Simulation summary

| compound | symmetry | functional | volume per atom [Å³ per atom] |
|---|---|---|---|
| Cs2AlBS4 | Fddd | r²SCAN+rVV10 | 27.9 |